Simulation summary

At the r²SCAN+rVV10 level, the reaction Si-N + NH3 → Si-NH2 + H-N of one molecule with one Si-N bond in a-SiCN:H with 39 at.% H (modeled as Si36N22C28H54) (at one 1.79 Å bond picked for a low product, with the attacked Si bonded to 4 N, and the leaving N to 3 Si at angles of 112° and 127° to the bond, in the product) (remark: the glass is a bond-switching model) shows a Bader charge of the attacked Si of 3.12 e, a Bader charge of the leaving N of -2.05 e, a Bader charge of the molecule's N of -1.60 e and a Bader charge of the transferred H of 0.47 e. According to r²SCAN+rVV10, the reaction Si-C + NH3 → Si-NH2 + H-C of one molecule with one Si-C bond in hydrogenated amorphous silicon carbide (a-SiC:H, 42 at.% H, Si40C44H60 cell) (at one 1.88 Å bond picked as typical, with the attacked Si bonded to 4 C, and the leaving C to 2 H and 2 Si at angles of 107°, 108° and 111° to the bond, with the molecule beside it, before it reacts) (remark: the glass is a bond-switching model) has a Bader charge of the attacked Si of 2.72 e, a Bader charge of the leaving C of -1.42 e, a Bader charge of the molecule's N of -1.19 e and a Bader charge of the transferred H of 0.41 e.